Simulation summary

At the PBE0 level, orthorhombic BaDy2O4 [No. 62] (remark: 4f moments left out) shows a total magnetic moment per atom of 0.00 μ_B/atom. According to HSE06, triclinic Ag3Mo3O9(AsO4) [No. 2] has a total magnetic moment per atom of 0.00 μ_B/atom. According to r²SCAN, orthorhombic La4PtTe3 [No. 65] has a total magnetic moment per atom of 0.00 μ_B/atom. According to HSE06, Zn2SiO4-III [Pnma] has a total magnetic moment per atom of 0.00 μ_B/atom. According to r²SCAN, monoclinic Na4SnO3 [No. 9] has a total magnetic moment per atom of 0.00 μ_B/atom. According to r2SCAN+rVV10, orthorhombic K2CuTaSe4 [No. 70] has a total magnetic moment per atom of 0.00 μ_B/atom. According to r²SCAN, monoclinic Sc4SeS4 [No. 12] has a total magnetic moment per atom of 0.00 μ_B/atom. According to r²SCAN, Gd2Zn6Ge3 [P-62m] has a total magnetic moment per atom of 0.00 μ_B/atom. According to r²SCAN, orthorhombic Pd5In2 [No. 72] has a total magnetic moment per atom of 0.00 μ_B/atom. According to r²SCAN, tetragonal ScMg2Zn [No. 139] has a total magnetic moment per atom of 0.00 μ_B/atom. At the GGA-PBEsol level, hexagonal ScIr3B2 [No. 191] shows a total magnetic moment per atom of 0.00 μ_B/atom. At the r²SCAN level, monoclinic Y5Pt2O12 [No. 12] (remark: the magnetic order is undecided) shows a total magnetic moment per atom of 0.05 μ_B/atom. According to r²SCAN, hexagonal tungsten tetraboride [No. 194] has a total magnetic moment per atom of 0.00 μ_B/atom. According to r2SCAN+rVV10, orthorhombic CoTi6N4 [No. 63] (remark: the magnetic order is undecided) has a total magnetic moment per atom of 0.05 μ_B/atom. At the rev-vdW-DF2 level, Pr4Ge2I3 [P-3m1] (remark: 4f moments left out) shows a total magnetic moment per atom of 0.00 μ_B/atom. At the r2SCAN+rVV10 level, orthorhombic BaIn4Te7 [No. 31] shows a total magnetic moment per atom of 0.00 μ_B/atom.